First-principles data

VAlO3 (P21/m)
functional: PET-OMat-S (machine-learned potential)
remark: not the ground state
volume: 11.3 Å³ per atom

Ca4PtAu (P4/mmm)
functional: vdW-DF-C09
density of states within about 0.2 eV of the Fermi level: 0.436 states/eV per atom
shear modulus (Hill average): 12.96 GPa
Young's modulus (Hill average): 35.52 GPa
elastic constant C11: 62.45 GPa
elastic constant C12: 48.80 GPa
elastic constant C13: 25.59 GPa

ordered Ba0.5Ca0.5PtGa (No. 164)
functional: SevenNet-l3i5 (machine-learned potential)
elastic constant C44: 14.17 GPa
Poisson's ratio (Hill average): 0.384
longitudinal speed of sound in a polycrystal: 3.072 km/s
transverse speed of sound in a polycrystal: 1.331 km/s
elastic Debye temperature: 154.5 K

4H-S2Sn (No. 186), As(Sn) defect, 1 in 8
functional: r²SCAN
remark: doubtful: it includes the strain energy of another functional's geometry
substitution energy: 1.92 eV

AlAs6Ga2In3 (No. 5)
functional: HSE
energy of formation: -0.42 eV per atom

OY3 (No. 182), V(Y)[0] defect, 24-atom cell
functional: DFT-LDA
density of states within about 0.4 eV of the Fermi level: 1.165 states/eV per atom

AgCaPd (No. 74)
functional: GGA-PBEsol
density of states within about 0.4 eV of the Fermi level: 0.349 states/eV per atom
shear modulus (Hill average): 37.26 GPa
Young's modulus (Hill average): 97.97 GPa
Poisson's ratio (Hill average): 0.315
longitudinal speed of sound in a polycrystal: 4.376 km/s
transverse speed of sound in a polycrystal: 2.275 km/s

InGa2Al2P3Sb2 (C2)
functional: HSE
volume: 24.6 Å³ per atom